DFT results

## Ra4BaS5 (P63/mmc)
r2SCAN+rVV10 results
density: 5.70 g/cm³
energy above competing phases: 21 meV/atom
cohesive energy: 4.73 eV/atom

## radium strontium molybdenum oxide (Ra₂SrMoO₆) (No. 225)
DFT-r2SCAN results
density: 7.44 g/cm³
cohesive energy: 5.56 eV/atom

## zinc carbide (Zn₂C) (No. 224)
DFT-r2SCAN results
density: 5.38 g/cm³
energy above competing phases: 556 meV/atom
cohesive energy: 2.96 eV/atom

## cesium lithium titanium sulfide (CsLiTiS₃) (No. 63)
r2SCAN+rVV10 results
density: 3.33 g/cm³
energy above competing phases: 13 meV/atom
cohesive energy: 4.36 eV/atom